[r2SCAN meta-GGA] RhMoZrHf (F-43m), Ni_{Rh}, 1 in every 8 substituted: lattice parameter a = 6.551 angstrom, mean dopant–neighbour distance over the 8 closest atoms = 2.832 angstrom, lattice volume change on a per-atom basis = -0.348 %
[r2SCAN meta-GGA] Cu2C3S3 (P-1), Sb_{C} (site 1 of 3), 1 in every 12 substituted: mean dopant–neighbour distance over the 2 closest atoms = 2.114 angstrom, lattice volume change on a per-atom basis = 8.523 %
[rMS-RPBEl] Cu6La2Sr (P6/mmm) (remark: doubtful: it includes the strain energy of another functional's geometry): heat of formation = -0.1 eV per atom
[rVV10] CaP2O4H4 (C2/c), F_{O} (2-fold site), 1 in every 16 substituted: net magnetic moment of the simulation cell (spin only) = 1 μ_B, largest on-site spin moment = 0.121 μ_B
[PET-OMat-S (machine-learned potential)] InAuNi2 (P6mm): G_Hill = 38.36 GPa, isotropic Young's modulus in the Voigt–Reuss–Hill (VRH) scheme = 103.0 GPa, elastic stiffness coefficient c11 = 149.1 GPa, elastic stiffness coefficient c12 = 81.37 GPa, elastic stiffness coefficient c13 = 80.55 GPa, elastic stiffness coefficient c33 = 209.4 GPa
[vdW-DF-cx] InMg2PN4 (Pmn21): heat of formation = -0.9 eV per atom
[r2SCAN+SOC] Ta3Zr2HfN6 (P3m1): average DOS within approximately ±0.4 eV of the Fermi level = 0.292 states/eV per atom
[AM05] La2BaSe3 (P-3m1), Te_{Se} (next to 3 Ba and 3 La), 1 in every 12 substituted (remark: doubtful: it includes the strain energy of another functional's geometry): substitution energy = 0.9 eV
[r2SCAN meta-GGA] Al6CuNi2Rh3 (C2/m), Ru_{Rh} (site 1 of 2), 1 in every 9 substituted: average DOS within approximately ±0.4 eV of the Fermi level = 0.422 states/eV per atom
[r2SCAN50] ZnHg3Te4 (I-42m), Cd_{Hg} (site 1 of 2), 1 in every 12 substituted: theoretical widest gap in the density of states around EF = 2.549 eV, theoretical energy separation between the highest filled and lowest empty states = 2.549 eV
[HSE06 hybrid DFT] GaAuSe2 (I-42m): theoretical band-gap energy = 2.1 eV
[r2SCAN meta-GGA] Mn4TiHf (F-43m), Mo_{Ti}, 1 in every 4 substituted (remark: doubtful): lattice parameter a = 6.908 angstrom, mean dopant–neighbour distance over the 16 closest atoms = 2.888 angstrom, lattice volume change on a per-atom basis = 0.064 %
[SCAN+rVV10] AgLuTe2 (P-3m1): theoretical band-gap energy = 0.7 eV
[r2SCAN+SOC] Ta2Ru (I4/mmm), (001) surface, 9.7 Å film: average DOS within approximately ±0.2 eV of the Fermi level = 1.242 states/eV per atom
[HSE06 hybrid DFT] Tl3BO3 (P63/m), neutral B vacancy, 28-atom cell: theoretical widest gap in the density of states around EF = 1.450 eV, theoretical energy separation between the highest filled and lowest empty states = 0.000 eV
[PET-MAD-S 1.6 (machine-learned potential)] ZrMgLi2S4 (P2/m): heat of formation = -1.7 eV per atom
[DFT-LDA] Au2Cu2Sn (P4/mbm), (100) surface, 10.4 Å film (remark: doubtful: it includes the strain energy of another functional's geometry): surface formation energy = 1.5 J m-2
[r2SCANh] NaC2O2 (P21/c): theoretical widest gap in the density of states around EF = 3.821 eV, theoretical energy separation between the highest filled and lowest empty states = 3.821 eV
[r2SCAN+rVV10] BaSr2Mn2Si4O14 (C2), neutral Si vacancy (site 1 of 2), 46-atom cell, from the pure elements (remark: doubtful: it includes the strain energy of another functional's geometry): defect formation enthalpy ΔHf = 10.0 eV
[r2SCAN meta-GGA] magnesium silicide (P4/nmm), (100) face, 4.1-Å-thick slab: ⟨dNN⟩ = 2.622 angstrom, vertical distance between the film's topmost and bottommost nuclei = 2.196 angstrom, shortest interatomic contact = 2.622 angstrom
[DFT (PBEsol)] sodium hexachloropalladate(IV) (R-3), 2D slab, thickness 1 layer: E_vac − E_CBM = 5.9 eV
[HSE12] Al2MgBa2As4 (C2/m), (010) face, 4.0-Å-thick slab: IP = 4.1 eV
[HSE06 hybrid DFT] AlGa3PSb3 (P3m1), (11-20) face, 8.4-Å-thick slab: theoretical band-gap energy = 1.5 eV
[DFT (PBEsol)] Mo2CrCN2 (P-6m2), Se_{N}, 1 in every 8 substituted (remark: doubtful): average DOS within approximately ±0.4 eV of the Fermi level = 0.520 states/eV per atom, degree of spin polarisation around EF = -1.39 %, net magnetic moment of the simulation cell (spin only) = 0.238 μ_B, largest on-site spin moment = 2.043 μ_B